We ran r²SCAN on oxygen vacancy with incorporated nitrogen near the interface of amorphous SiO$_{2}$ on amorphous InGaZnO$_{4}$, model 2 (within non-crystalline InGaZnO$_{4}$, 6.6 Å from interface no. 1) (remark: one site in one model; a metastable level in HSE06; the glass itself may hold the carrier; a nearby site is lower; a lower state of another sort isn't counted; includes a wider rearrangement of the stack; the same calculation in HSE06 missed its lab check) and found that its transition level above valence band of amorphous InGaZnO4 (+2/+1) is 0.80 eV and its transition level above valence band of amorphous InGaZnO4 (+1/0) is 0.35 eV.
When an O vacancy near the interface of amorphous Al2O3 on amorphous InGaZnO4 (0.4 Å into the amorphous Al2O3 from interface 2, at a site bonded to 2 Al + 2 In) is calculated with r²SCAN (remark: one site in one model; one charge is only metastable; includes a wider rearrangement of the stack; not converged with the cell's size; an unsure charge correction; a lower structure may be missing; the same calculation in HSE06 missed its lab check), the transition level above valence band of amorphous InGaZnO4 (+2/+1) is 3.01 eV and the transition level above valence band of amorphous InGaZnO4 (+2/0) is 2.34 eV.